Computed values

compound & space group & lab value & functional & result \\
\hline
C₆H₁₅N₃O₁₀P₂ & P2₁, no. 4 & - & r²SCAN+rVV10 shifted to the HSE06 gap & refractive index (589 nm, 6° from c) 1.51; refractive index nb at 589 nm 1.65; refractive index at 589 nm nearly parallel to a* 1.67 \\
RbSb(SO₄)₂ & R32, no. 155 & - & r²SCAN shifted to the HSE06 gap & refractive index perpendicular to the c axis at 589 nm 1.77; refractive index nc at 589 nm 1.80 \\
K₂HgF₆ & P3̄m1, no. 164 & - & r²SCAN shifted to the HSE06 gap & refractive index perpendicular to the c axis at 589 nm 2.12; refractive index nc at 589 nm 1.79 \\
C₇H₅Cl₂FN₂O₃ & P1̄, no. 2 & - & r²SCAN+rVV10 shifted to the HSE06 gap & n (λ = 589 nm, E at 21° to a) 1.57; refractive index at 589 nm for light polarized at 37° to b 1.85; refractive index (589 nm, 44° from c) 1.94 \\
HgAsBr & P2₁/m, no. 11 & - & r²SCAN+rVV10 shifted to the HSE06 gap & n (λ = 589 nm, E at 7° to a) 2.47; refractive index nb at 589 nm 2.89; refractive index at 589 nm nearly normal to the ab plane 3.52 \\
Pb₃O₄ & Pbam, no. 55 & Pb3O4 (minium, P42/mbc): refractive index 2.42 (at 589 nm, in the basal plane), refractive index 2.41 (at 589 nm, along c) & r²SCAN shifted to the HSE06 gap & index of refraction for a-polarized light (589 nm) 2.47; refractive index nb at 589 nm 2.59; refractive index nc at 589 nm 2.57 \\
SrCF & C2/m, no. 12 & - & r²SCAN shifted to the HSE06 gap & n (λ = 589 nm, E at 40° to a) 1.64; refractive index nb at 589 nm 1.64; refractive index (589 nm, 35° from c) 1.81 \\
BaCu₂GeS₄ & I4̄2m, no. 121 & - & r²SCAN shifted to the HSE06 gap & refractive index perpendicular to the c axis at 589 nm 2.82; refractive index nc at 589 nm 2.57 \\